Calculated properties

Crystal; Symmetry; System; Functional; Remark; Result
rutile (TiO2); -; Rh(Ti) center, charge 0, spin 1/2, about C2h symmetry, nucleus: O with 2 Ti at 1.93 to 1.98 Å and 1 Rh at 1.98 Å, 1.98 Å from the atom with the most spin, mean of 2 alike; r2SCAN on HSE06 geometries; -; "CQ(¹⁷O) -4.69 MHz; Voronoi spin population of the atom 0.053 electrons"
reaction MoH2Cp2* + H* → MoH2(Cp)* + CpH* on Mo(321) precovered with 10.8 H per nm²; -; lateral cell area: 1.67 nm²; r2SCAN+rVV10//rev-vdW-DF2; "the same calculation in rev-vdW-DF2 missed its lab check on clean surfaces' barriers; a lower path, on which other bonds change too, may exist; only an estimate, as no saddle converged; the clean surface's cell may differ in width; the clean surface's value is doubtful"; change in apparent activation energy relative to the clean surface, both measured from the gas phase 2.40 eV
periodically repeated stack of (100)-oriented TiO2 and GeO2 layers on a common anatase lattice; -; 3/1 cation-layer stacking, stress-free; GGA-PBEsol; not checked against measurements; energy relative to 0.75 anatase TiO2 + 0.25 rutile GeO2 69.8 meV per formula unit
cubic Y2O3; -; (Zr(Y) + H(i)) complex, charge -1, spin 1/2, on the Y site with 6 O at a mean 2.28 Å, about C1 symmetry, nucleus: Y with 6 O at 2.25 to 2.36 Å, 3.78 Å from the atom with the most spin; HSE; "hardly checked against measurements for such a metal; the isotropic part lacks core polarization"; "A_iso(⁸⁹Y) -2.63 MHz; Y-89 axial HFCC b (A∥ = a_iso + 2b) -1.37 MHz"
CHCHCHCHCHCH* + O* -> CHCHCHCHCCH* + OH* on W (110); -; -; optB88-vdW//rev-vdW-DF2; the same calculation in rev-vdW-DF2 missed its lab check; energy barrier measured from the isolated adsorbed reactants 1.71 eV
quartz (SiO2); P3_221; Ir(i) center, charge 0, spin 1/2, about C1 symmetry, nucleus: Ir with 2 O at 1.97 to 2.11 Å and 1 Si at 2.25 Å, part of the defect and with the most spin; HSE; "transition-metal guests' couplings missed their lab check; the orbital term is left out, and may be large; the isotropic part lacks core polarization; in a test radical the isotropic part was over 25% off the all-electron value"; anisotropic ¹⁹³Ir hyperfine constant b (A∥ = a + 2b) -13.6 MHz
H2 adsorbed on Si-terminated IrSi(011) (axes b < a < c) with 15.3 Si per nm² adsorbed beforehand; -; lateral cell area: 1.57 nm²; r2SCAN+rVV10//rev-vdW-DF2; "the same calculation in rev-vdW-DF2 missed its lab check on clean surfaces; a stray imaginary mode, so a lower structure may lie near; the layer is metastable"; "chemisorption or physisorption energy (negative if bound) -0.07 eV; E_ads − E_ads(clean surface), positive if weaker 0.00 eV"
single Mg impurity on a subsurface Ni site 3.4 Å deep in ferromagnetic Ni(100); -; -; BEEF-vdW on rescaled rev-vdW-DF2 geometries; the same calculation in rev-vdW-DF2 missed its lab check on pure metals; "incorporation energy of Mg in place of Ni with respect to crystalline Mg and ferromagnetic crystalline Ni -0.19 eV; energy of the impurity at this site relative to the same kind of site 5.2 Å deep (negative means more stable here) 0.02 eV"
HfN; Fm-3m; vacancy-mediated migration of Fe, Hf-site substitutional–vacancy pair, vacancy also on the Hf site; RPBE on r2SCAN geometries; "not checked against measurements; activation energies built on it missed their lab check"; "migration barrier in all three dimensions 2.81 eV; highest transition-state energy among the impurity hops, referenced to the ground-state impurity–vacancy complex 2.81 eV"
amorphous In-Zn oxide (In:Zn = 1:5); -; "O atom (bonded to 4 Zn; 3.33 Å from the defect) (the higher in coupling of 2 such) at an O vacancy (charge 0; the missing O was bonded to 1 In and 3 Zn; nearest metals Zn at 1.7 Å, Zn at 1.7 Å, Zn at 1.7 Å, In at 2.5 Å and In at 3.4 Å)"; HSE06 on r2SCAN geometries; "such values missed their lab check; a learned potential made the glass; the sign means little, as η is near 1"; ¹⁷O quadrupolar coupling constant C_Q 1.76 MHz
hydroxylated m-HfO2(-111) slab carrying 2.3 terminal OH and 2.3 bridging OH groups per square nanometre; -; reaction O-H* + ZnCl2 → O-ZnCl* + HCl (first ligand exchange), lateral cell size 1.31 nm²; r2SCAN+rVV10; -; "ΔE_ZPE for the forward barrier from the adsorbed state -0.11 eV; ZPE correction to the TS energy (relative to separated reactants) -0.07 eV; zero-point vibrational energy (ZPVE) correction to the adsorption energy prior to reaction 0.04 eV; zero-point vibrational energy (ZPVE) correction to the energy of reaction, from separated reactants to separated products -0.10 eV"
Rh(CH2CHCHCH2)* → Rh(CH2CHCHCH)* + H* on Rh(100); -; -; RPBE//rev-vdW-DF2; this method puts whole depositions too far uphill; reaction energy E_rxn, non-interacting separate adsorbates 0.14 eV
the reaction Si3H8* → SiH3SiH2* + SiH3* on Si-terminated CoSi2(111) precovered with 5.4 Co per nm²; -; 1.12 nm² cell; rev-vdW-DF2; "this method missed its lab check on clean surfaces' barriers; the program warned about an electronic state; the path may rise further; only an estimate, as no saddle converged"; "reverse barrier height, Eb,rev, from products at infinite separation on the surface 2.86 eV; saddle-point energy with respect to the gaseous reactant -2.71 eV"
amorphous In-Ga-Zn oxide (In:Ga:Zn = 2:3:1); -; "O atom (bonded to 2 Ga and 1 Zn; 3.10 Å from the defect) at an O vacancy holding one H (charge -1; as H on metal; the missing O was bonded to 1 In, 2 Ga and 1 Zn; nearest metals In at 1.6 Å, Ga at 2.0 Å, Ga at 2.1 Å, Zn at 2.7 Å and Ga at 3.5 Å)"; HSE06 on r2SCAN geometries; "such values missed their lab check; a learned potential made the glass; it may ionize in a larger cell; metals trap two of the electrons, and in HSE06 such forms are almost never as stable as charge +1"; ¹⁷O quadrupolar coupling constant C_Q 5.74 MHz
gaseous MoCl5(SH); -; name: pentachloro(sulfanyl)molybdenum; binary-encounter-Bethe (BEB) theory on G0W0 levels//ωB97X-D3(BJ); not checked against measurements; "electron-impact ionisation rate coefficient for Maxwellian electrons at kT = 2 eV 6.2e-16 m³/s; electron-impact ionisation rate coefficient for Maxwellian electrons at kT = 3 eV 5.6e-15 m³/s; electron-impact ionisation rate coefficient for Maxwellian electrons at kT = 5 eV 3.8e-14 m³/s; electron-impact ionisation rate coefficient for Maxwellian electrons at kT = 10 eV 2e-13 m³/s"
single Cr atom adsorbed at a close-packed step of Cu(100); -; -; transition-state theory on RPBE with r2SCAN+rVV10's prefactor; the same calculation in r2SCAN+rVV10 missed its lab check on barriers; "terrace diffusion hop rate per path at 25 °C 1.8e+06 s⁻¹; terrace diffusion hop rate per path at 100 °C 3.2e+07 s⁻¹; terrace diffusion hop rate per path at 250 °C 8.7e+08 s⁻¹; terrace diffusion hop rate per path at 400 °C 5.4e+09 s⁻¹"
4H-SiC(0001), with one OH on each top Si atom; -; ordered monolayer of the silanetriol C10H7F17O3Si (O-H* + R-Si(OH)3 → O-Si(OH)2R* + H2O, R = 1H,1H,2H,2H-perfluorodecyl), grafting density 2.44 molecules/nm², 1 per simulation cell; rev-vdW-DF2; "on the hexagonally stacked one of this polytype's two terraces; the silanes aren't cross-linked"; "tail gauche bond count 0 per cell; average number of bonds between adsorbate and surface, Nb 1 per molecule; bond distance between the adsorbate Si and the surface O 1.63 Å"
OH/NH-terminated β-Si3N4(0001) with 6.0 OH nm⁻² and 6.0 NH nm⁻²; -; reacted Zr(NEtMe)4 (turned into C12H33N4Zr (with H from the slab, on O)), 0.67 nm⁻² coverage; r2SCAN on r2SCAN+rVV10 geometries; "the surface is metastable, as it has a lower form; other products may be lower"; vacuum-level shift upon adsorption (vs. the adsorbate-free surface) -0.73 eV
Si–O bond cleavage by HF in the low-k organosilicate cluster model Si(CH3)F2-OSiH3 in aqueous solution; -; associative pathway, 3 additional explicit waters, etchant concentration 1 mol/L; ωB97M-V/C-PCM//B3LYP-D4; this method missed its lab check; "Gibbs free energy of the reactant complex relative to the separated reactants at 25 °C 38.4 kJ mol⁻¹; relative Gibbs free energy of TS1 (Si-F bond forming and 2 H transfers, 25 °C, separated reactants set to zero) 60.1 kJ mol⁻¹; Gibbs free energy of the first intermediate (adduct) relative to the separated reactants at 25 °C 55.4 kJ mol⁻¹; Gibbs free energy of the second transition state (H transfer) relative to the separated reactants at 25 °C 62.0 kJ mol⁻¹; G_rel of intermediate 2 (adduct, 25 °C, reference: reactants at infinite separation) 51.9 kJ mol⁻¹; free energy at 25 °C of the third activated complex (cleavage of the Si-O bond) with the separated reactants taken as zero 50.9 kJ mol⁻¹"
SiO2 on (11-20) 4H-SiC; -; "C atom (bonded to 1 C at 1.57 Å and 3 Si at 1.91 to 1.96 Å; 1.7 Å from the defect's centre; 5.2 Å into the 4H-SiC from the interface) at a Si vacancy (charge +1; spin moment 1 μB; 5.3 Å into the 4H-SiC from the interface) in a stack"; r2SCAN ΔSCF on HSE06 geometries; "atoms' shifts narrowly missed their lab check; one small model of the interface; the mean of any spin-split line; atoms move off their sites"; ΔBE (C 1s, same atom, with defect minus without) 1.10 eV
O vacancy near the interface of nitrided SiO2 on Si0.75Ge0.25(110) strained to Si; -; 0.6 Å from interface 1 on the amorphous SiO2 side, site bound to 2 Si, Fermi energy at the Si0.75Ge0.25 valence band edge, chemical potential from molecular O2; HSE; "one site in one model; not checked against measurements"; defect formation energy in charge state 0 4.18 eV
Ca and Zr co-doped wurtzite AlN (16.7% and 16.7% of cation sites, respectively); -; ε = 0% (biaxial), (0001) film, Al32Ca8Zr8N48 SQS supercell, collective wurtzite-to-wurtzite inversion via the layered-hexagonal geometry; r2SCAN+rVV10; "this method missed its lab check; real films switch at far lower fields"; "intrinsic Ec from the steepest slope of the path (forward) 27.4 MV/cm; homogeneous-switching coercive field from the path's steepest slope, backward 27.4 MV/cm"
reaction Ru(chd)(CO)3* → Ru(cyclo[CH2CHCHCHCHCH])(CO)3* + H* on Al-terminated RuAl(100) precovered with 1.2 chd per nm²; -; 1.61 nm² cell, chd: 1,3-cyclohexadiene; RPBE//rev-vdW-DF2; it binds differently on the clean surface; change in apparent activation energy relative to the clean surface, both measured from the gas phase 0.84 eV
gaseous Mo(CO)2(N2); -; name: dicarbonyl(dinitrogen)molybdenum; G0W0@ωB97X-D3(BJ)//ωB97X-D3(BJ); not checked against measurements; "binding energy of occupied level 1 counted down from the HOMO, degenerate levels counted once 7.5 eV; binding energy of occupied level 2 counted down from the HOMO, degenerate levels counted once 7.7 eV; binding energy of occupied level 3 counted down from the HOMO, degenerate levels counted once 7.9 eV; binding energy of occupied level 4 counted down from the HOMO, degenerate levels counted once 13.8 eV; binding energy of occupied level 5 counted down from the HOMO, degenerate levels counted once 14.3 eV; binding energy of occupied level 6 counted down from the HOMO, degenerate levels counted once 14.8 eV"